Formula	Space group	Method	Spectral extent of optical hyperbolicity [eV]	Mean ε2 over 800–2500 nm (interband only, no Drude term)
Zr3Ru2Pd	P4/mmm	r2SCAN meta-GGA	0.00	41
Nb4Re	R-3m	r2SCAN meta-GGA	0.00	52
La2Rh3ZnSn4	P-4m2	r2SCAN meta-GGA	0.00	30
Ni2RhGe	Fmmm	r2SCAN meta-GGA	0.00	48
SrAg2Sb2	P4/nmm	r2SCAN+rVV10	0.88	11
CoPd2Te6	C2/m	r2SCAN+rVV10	0.00	47
La2ScIn	I4/mmm	r2SCAN meta-GGA	0.00	39
Ca3Pd4Al2	C2/m	r2SCAN meta-GGA	0.00	31
Sr2AgIn6	C2/m	r2SCAN meta-GGA	0.00	46
LaMg10Pd2	Fmmm	r2SCAN meta-GGA	0.00	50
In2Sn4Bi	Cmmm	r2SCAN meta-GGA	0.00	87
BaMgAgAl	R3m	r2SCAN meta-GGA	0.00	32
Ca2Au3Ga4Sn	P-4m2	r2SCAN meta-GGA	0.00	35
Ta14NbIr	Cmmm	r2SCAN meta-GGA	0.00	34
Sr2PdPtGa4	Amm2	r2SCAN meta-GGA	0.00	34
Ag5In4	P-1	r2SCAN meta-GGA	0.00	42
Ti3PdN	Cmcm	r2SCAN meta-GGA	0.00	41
Ba2Ag3ZnGa4	P-4m2	r2SCAN meta-GGA	0.00	36
La6RuZn5	Immm	r2SCAN meta-GGA	0.00	39
Ca5RhAg4	P4/mmm	r2SCAN meta-GGA	0.00	21
HfRh4	I4/m	r2SCAN meta-GGA	0.00	77
AuSc4SeS2	P2/m	r2SCAN meta-GGA	0.00	26
SrIr2Zn9	I41/amd	r2SCAN meta-GGA	0.00	49
LaPd5InP2	P4/mmm	r2SCAN meta-GGA	0.00	33
BaPdGa4	Pmma	r2SCAN meta-GGA	0.00	32
Sc2RhZn3	R-3m	r2SCAN meta-GGA	0.00	29
SrPd12	I4/mmm	r2SCAN meta-GGA	0.00	47
ordered PdIn0.5Ga0.5	P6_3/mmc	r2SCAN meta-GGA	0.00	27
La2Au2Ga	P4/mbm	r2SCAN meta-GGA	0.00	39
Ca3AgGa3Sn2	P-62m	r2SCAN meta-GGA	0.00	33
ZrTi2TaN4	P2/m	r2SCAN meta-GGA	0.00	14
Sr2CaMg6	P6/mmm	r2SCAN meta-GGA	0.00	36